| crystal | symmetry | system | functional | remark | isotropic hyperfine interaction with the ²⁹Si nucleus [MHz] | anisotropic HF interaction constant b for ²⁹Si (defined by A∥ = a + 2b) [MHz] |
|---|---|---|---|---|---|---|
| 4H-SiC | P63mc | O on C's site next to a vacancy of C, 4H polytype, charge +1, spin 1/2, on the hexagonal site of C and the quasi-cubic site of C, about Cs symmetry, nucleus: Si with 4 C at 1.88 to 1.93 Å, 3.12 Å from the atom with the most spin, mean of 2 alike | PBEsol on HSE06 geometries | rough, as it's sensitive to the k-mesh; the isotropic part lacks core polarization | -7.22 | -1.05 |